First-principles data

compound  functional  remark  thermochemical threshold at 0 K [eV]
ion-pair production in the gas phase (e + TaO2H → TaO2⁺ + H⁻ + e)  B2GP-PLYP-D3(BJ)//ωB97X-D3(BJ)  not checked against measurements  10.99
ion-pair production in the gas phase (e + WO2Br → WO2⁺ + Br⁻ + e)  CCSD(T)//ωB97X-D3(BJ)  not checked against measurements; some of this molecule's thresholds have a large triples correction  9.54